Simulation summary

## bare C54-TiSi2(001), recoil ejection of Si from the surface, kick 25° from the outward normal at a random open azimuth to the Si atom, which has 4 Si-Ti and 3 Si-Si bonds to the surface and is outermost, 1.57 nm² cell at 0 K, one trajectory after a recoil of 8.072 eV
r2SCAN molecular dynamics results
height gained by the silicon atom after 67.03 fs: 3.51 Å
height gained by the silicon atom after 84.95 fs: 4.04 Å
height gained by the silicon atom after 104.61 fs: 4.51 Å
height gained by the silicon atom after 130.42 fs: 5.01 Å